| compound | space group | system | functional | remark | result |
|---|---|---|---|---|---|
| La2PdCuSi4 | Amm2 | with the lattice vectors of La2NiCuSi4 | revTPSS | - | density of electronic states g(E) within roughly 0.2 eV on either side of the Fermi level 0.286 states/eV per atom |
| ZrTi6Sn4 | R-3m | - | DFT (r2SCAN) | - | lattice parameter a 5.705 angstrom; c 22.57 angstrom; density 6.683 g/cm³; average distance from each atom to its closest neighbor 2.818 angstrom; min. Ti–1NN distance 2.784 angstrom; distance from titanium to the furthest atom in its first coordination sphere 3.167 angstrom |
| Mg4LaGa3 | P4/mmm | - | optB86b-vdW | - | formation energy per atom -0.35 eV per atom |
| InGa4AsPSb3 | P1 | with the lattice vectors of InAl4AsPSb3 | DFT (r2SCAN) | - | average distance from each atom to its closest neighbor 2.537 angstrom; avg. NN distance at the Ga site (4 neighbors) 2.563 angstrom |
| ZrO2 | P42/nmc | +1.5% shear strain between [100] and [001] | TASK | doubtful | hole effective mass (harmonic mean over directions) 1.681 m₀ |
| Zr2Nb2CN3 | Imm2 | - | DFT (PBEsol) | - | calculated energy gap 0.00 eV |
| Pb6SiO8 | F-43m | on the lattice of Sn6SiO8 | hybrid DFT (HSE06) | - | calculated energy gap 2.84 eV |
| γ-Ti3O5 | C2/c | -2.4% uniaxial deformation along [100] | PET-MAD-S 1.6 (machine-learned potential) | - | strain energy per atom 2.392 meV/atom; applied uniaxial stress (σ > 0 for tension) -2.962 GPa |
| C4H5NO4Te | P-1 | - | HSE06+D3(BJ) | doubtful: it relaxed to a cell whose proportions differ from the given one's by over 8% | calculated direct band gap 3.348 eV; hole effective mass (harmonic mean over directions) 4.414 m₀ |
| VMnAl2 | P4/mmm | - | DFT (PBEsol) | - | shear sound speed (polycrystalline) 3.705 km/s; Debye temperature (elastic) 518.8 K |
| Cr3AlN2 | P63/mmc | - | DFT (r2SCAN) | - | calculated energy gap 0.00 eV |
| Cd2GeTe4 | I-42m | - | DFT (r2SCAN) | - | average volume per atom 35.5 A^3/atom |
| Rb3TcO4 | I-42m | +1% uniaxial deformation along [100] | DFT (PBEsol) | doubtful | hole effective mass (harmonic mean over directions) 4.866 m₀ |
| Pb2Ta2O7 | Fd-3m | on the lattice of Ca2Ta2O7 | DFT (r2SCAN) | - | VRH shear modulus G 98.68 GPa; VRH Young's modulus 259.3 GPa; stiffness matrix element C11 334.3 GPa; stiffness matrix element C12 181.0 GPa; stiffness matrix element C44 116.8 GPa |
| Ti3MoCo2Si3 | Amm2 | - | HSEsol+SOC | - | calculated energy gap 0.00 eV |
| BaSi7P10 | P1 | -1.6% biaxial strain in the (001) plane | PBEsol+D3 | - | calculated direct band gap 0.719 eV |